First-principles data

Crystal	Space group	Case	Theory	Lowest optical phonon at the zone centre (negative if imaginary) [cm⁻¹]
In₂Ga₂S₅Se	C2	-	DFT-PBEsol	58.38
SrRuZnH6	R3m	on the lattice of SrRuCdH6	DFT-HSE06	-62.01
SnSTe	C2/m	-	r2SCAN+rVV10	60.45
Mg₇ZnSn₄	P4̄3m	with the lattice vectors of Mg₇ZnGe₄	DFT-PBEsol	38.35